Simulation summary

PBEsol gives La3YBi4 (Cmmm) a Debye temperature derived from elastic moduli of 191.7 K.